Compound	Symmetry	Method	Result
trigonal Fr3V3O8 (francium vanadium oxide)	P-3m1	r2SCAN+U	shortest V–O bond length 1.68 Å; shortest Fr–O bond length 3.08 Å
rhombohedral Y3Ag3ZrSe8 (yttrium silver zirconium selenide)	R-3m	r2SCAN+rVV10	shortest Zr–Se bond length 2.73 Å; shortest Y–Se bond length 2.85 Å; shortest Ag–Se bond length 2.86 Å